Simulation summary

In$_{2}$Al$_{3}$P$_{5}$ [#44] / PET-OMat-S (machine-learned potential) / shear modulus (Hill average): 40.02 GPa / Young's modulus (Hill average): 101.5 GPa
MoSn$_{3}$O$_{8}$ [#65] / SevenNet-l3i5 (machine-learned potential) / shear modulus (Hill average): 44.75 GPa / Young's modulus (Hill average): 124.6 GPa